Y4Te7 (P-42m)
functional: r²SCAN+rVV10
mean Bader basin volume V_Bader of Y: 16.7 Å3
mean Bader basin volume V_Bader of Te: 37.5 Å3

Ga3 H2 V7 (Cmmm)
functional: r²SCAN
mean Bader basin volume V_Bader of V: 11.5 Å3
mean Bader basin volume V_Bader of Ga: 16.8 Å3
mean Bader basin volume V_Bader of H: 4.1 Å3

Br6 Cr1 Gd1 (C2)
functional: r²SCAN+U+rVV10
mean Bader basin volume V_Bader of Gd: 16.9 Å3
mean Bader basin volume V_Bader of Cr: 10.2 Å3
mean Bader basin volume V_Bader of Br: 36.3 Å3

ordered BaCd0.5Zn0.5OTe (P3m1)
functional: r²SCAN+rVV10
mean Bader basin volume V_Bader of Ba: 27.4 Å3
mean Bader basin volume V_Bader of Cd: 21.8 Å3
mean Bader basin volume V_Bader of Zn: 15.7 Å3
mean Bader basin volume V_Bader of O: 18.6 Å3
mean Bader basin volume V_Bader of Te: 41.8 Å3

Sr4GeSi3 (Pmm2)
functional: r²SCAN
mean Bader basin volume V_Bader of Sr: 21.4 Å3
mean Bader basin volume V_Bader of Ge: 35.0 Å3
mean Bader basin volume V_Bader of Si: 34.3 Å3

H8 Mn1 N4 S4 Sb2 (C2/c)
functional: r²SCAN+rVV10
mean Bader basin volume V_Bader of Mn: 11.2 Å3
mean Bader basin volume V_Bader of Sb: 24.4 Å3
mean Bader basin volume V_Bader of N: 11.8 Å3
mean Bader basin volume V_Bader of H: 3.1 Å3
mean Bader basin volume V_Bader of S: 29.2 Å3

Ti6IrBi (Pm-3)
functional: r²SCAN
mean Bader basin volume V_Bader of Ti: 13.0 Å3
mean Bader basin volume V_Bader of Ir: 29.7 Å3
mean Bader basin volume V_Bader of Bi: 28.0 Å3

CaSn2Cl6 (P21/c)
functional: r²SCAN+rVV10
mean Bader basin volume V_Bader of Ca: 13.6 Å3
mean Bader basin volume V_Bader of Sn: 24.0 Å3
mean Bader basin volume V_Bader of Cl: 30.1 Å3